Calculated properties

When an O atom (bonded to 2 In and 2 Zn; 2.62 Å from the defect) at an O vacancy (charge +2; the missing O was bonded to 1 In, 2 Ga and 1 Zn; nearest metals Ga at 2.2 Å, Ga at 2.2 Å, In at 2.3 Å, Zn at 2.7 Å and In at 3.3 Å) in amorphous InGaZnO4 is calculated with HSE06 on r2SCAN geometries (remark: such values missed their lab check; a learned potential made the glass), the quadrupole coupling C_Q of ¹⁷O is 1.62 MHz.